DFT results

antiparallel HfSe2 homobilayer with an interlayer registry midway between AbC AcB and AbC BaC, stacking sequence read from the bottom up, capital letters denote anions / optB86b-vdW (remark: not checked against measurements; sensitive to the choice of valence shells) / total energy relative to the AbC AcB stacking 12.99 meV per unit cell / d_int (distance between the layers' facing atomic planes) 3.206 Å
β-Si3N4(0001) with 6.0 NH2 and 6.0 NH per nm², C atom (in C5H13O2Si; bonded to 2 H and 2 C) of the adsorbed product of the step N-H* + Si(nPr)(OMe)3 → N-Si(nPr)(OMe)2* + MeOH, coverage 0.67 per nm² / r2SCAN+rVV10 (remark: the product may have lower forms) / C–H bond length 1.09 Å / min. C-C bond distance 1.52 Å / d_max(C–C) 1.53 Å / vertical distance above the highest heavy atom of the adsorbate-free surface 2.6 Å